First-principles data

RPBE ΔSCF on r2SCAN+rVV10 geometries run on Rh(111) (clean surface), surface Rh atom (bonded to 9 Rh, and to C of the adsorbate; 0.2 Å above the adsorbate-free surface's top heavy atom) beside intact adsorbed acetylacetone (enol), θ = 1.01 nm⁻² (remark: its lab check passed, but had no case like this) finished: core-level Rh 3d5/2 binding energy (from the Fermi level, calibrated to one measured line) = 306.84 eV, core-level Rh 3d5/2 binding-energy shift (relative to the substrate's own line) = -0.38 eV